First-principles data

amorphous InGaZnO4 of low density (4.75 g/cm³), H atom (neighbours Ga at 1.58 Å (which has 3 O), Zn at 1.96 Å (3 O); nearest O at 2.79 and 2.85 Å) at an O vacancy holding one H (charge -1; as H on metal; the missing O was bonded to 1 In, 1 Ga and 1 Zn; nearest metals Zn at 1.6 Å, Ga at 2.0 Å, In at 2.5 Å, Ga at 3.2 Å and Zn at 3.7 Å) | HSE06 on r²SCAN geometries (remark: such values missed their lab check, which had only other elements; a learned potential made the glass; metals trap two of the electrons, and in HSE06 such forms are almost never as stable as charge +1) | ²H QCC (C_Q) 0.086 MHz | η_Q 0.08